Computed values

Task: estimate the HSE06 hybrid DFT result for Cd4Mn2Se3Te3 (#6).
Answer: magnetic moment 0.83 Bohr magnetons per atom

Q: What does rVV10 give for VPtTe4 (P2/m)?
A: The magnetic moment is 0.26 Bohr magnetons per atom.

Q: What does DFT (PBE) give for CuIn2GeO6 (#187)?
A: The magnetic moment is 0.00 Bohr magnetons per atom.

Q: What does MS2 give for manganese arsenide (#194) (input structure in space group P63/mmc)?
A: The magnetic moment is 1.39 Bohr magnetons per atom.
Experimentally, MnAs (P63/mmc) has a saturation moment per atom of 1.7 μB (NiAs type, 0 K).